DFT results

Pb2SnTiO6 (Fm-3m) by DFT (PBEsol) (remark: without LO-TO splitting) → highest-frequency Γ mode without LO–TO splitting 799 cm^-1
Mg₂SnZn₂Te₅ (I4̄m2) by PET-MAD-S 1.6 (machine-learned potential) (remark: without LO-TO splitting) → highest-frequency Γ mode without LO–TO splitting 301 cm^-1
C6H3F5O3Se (P-1), at 1.5 GPa by r2SCAN+D3(BJ) (remark: without LO-TO splitting) → highest-frequency Γ mode without LO–TO splitting 3381 cm^-1
HfZr4Zn5 (P4/mmm) by HSE06 hybrid DFT (remark: without LO-TO splitting) → highest-frequency Γ mode without LO–TO splitting 199 cm^-1